{"compound": "HfSiO4 in the amorphous state", "system": "reaction Hf-O + HBr → Hf-Br + H-O of one molecule with one Hf-O bond, at one 2.17 Å bond picked as typical, with the attacked Hf bonded to 6 O, and the leaving O to 3 Hf at angles of 104° and 121° to the bond, before the molecule comes", "method": "r2SCAN+rVV10", "remark": "a learned potential made the glass", "QTAIM charge of the attacked Hf center [e]": 2.66, "Bader charge on the leaving O atom [e]": -1.35}
{"compound": "Hf2Si2O5N2 in the amorphous state", "system": "reaction Hf-O + HBr → Hf-Br + H-O of one molecule with one Hf-O bond, at one 2.27 Å bond picked as typical, with the attacked Hf bonded to 5 O and 2 N, and the leaving O to 3 Hf at angles of 101° and 106° to the bond, before the molecule comes", "method": "r2SCAN+rVV10", "remark": "a learned potential made the glass", "QTAIM charge of the attacked Hf center [e]": 2.56, "Bader charge on the leaving O atom [e]": -1.28}
{"compound": "HfAl2O5 in the amorphous state", "system": "reaction Hf-O + NH3 → Hf-NH2 + H-O of one molecule with one Hf-O bond, at one 2.12 Å bond picked as typical, with the attacked Hf bonded to 6 O, and the leaving O to 2 Al and 1 Hf at angles of 117° and 132° to the bond, at the transition state", "method": "r2SCAN+rVV10", "remark": "a learned potential made the glass; other bonds change too; the attacked bond doesn't fully break", "QTAIM charge of the attacked Hf center [e]": 2.66, "Bader charge on the leaving O atom [e]": -1.41, "atoms-in-molecules (AIM) net charge of the molecule's nitrogen [e]": -1.56, "QTAIM charge of the transferred H atom [e]": 0.62}
{"compound": "La2Hf2O7 in the amorphous state", "system": "reaction Hf-O + HF → Hf-F + H-O of one molecule with one Hf-O bond, at one 2.03 Å bond picked for a low transition state, with the attacked Hf bonded to 6 O, and the leaving O to 1 Hf and 3 La at angles of 87°, 95° and 96° to the bond, in the product", "method": "r2SCAN+rVV10", "remark": "a learned potential made the glass; other bonds change too; the molecule falls apart with no barrier; the attacked bond doesn't fully break", "QTAIM charge of the attacked Hf center [e]": 2.62, "Bader charge on the leaving O atom [e]": -1.32, "atoms-in-molecules (AIM) net charge of the molecule's fluorine [e]": -0.82, "QTAIM charge of the transferred H atom [e]": 0.59}